Computed values

When interstitial F near the interface of amorphous Al2O3 on amorphous InGaZnO4 (6.3 Å into the amorphous InGaZnO4 from interface 2, bonded to 2 In at charge +1, bonded to 2 In + 1 Zn at charge -1) is calculated with DFT (r2SCAN) (remark: one site in one model; one charge is only metastable; includes a wider rearrangement of the stack; the defect moves or rebonds away from this site; not converged with the cell's size; its depth differs with its charge; the same calculation in HSE06 missed its lab check), the thermodynamic transition level ε(0/-1) relative to the valence band maximum of amorphous InGaZnO₄ is -0.03 eV.

We ran DFT (r2SCAN) on oxygen vacancy near the a-SiO₂/a-InGaZnO₄ interface (model 2) (0.4 Å into the a-SiO₂ from interface 1) (remark: one site in one model; includes a wider rearrangement of the stack; the same calculation in HSE06 missed its lab check) and found that its thermodynamic transition level ε(+2/0) relative to the valence band maximum of amorphous InGaZnO₄ is 0.72 eV.

When W on Ga's site with added F near the interface of amorphous HfO2 on amorphous InGaZnO4 (1.4 Å into the amorphous InGaZnO4 from interface 1) is calculated with TASK (remark: one site in one model; one charge is only metastable; the glass itself may hold the carrier; includes a wider rearrangement of the stack; not checked against measurements), the thermodynamic transition level ε(+2/+1) relative to the valence band maximum of amorphous InGaZnO₄ is 2.66 eV.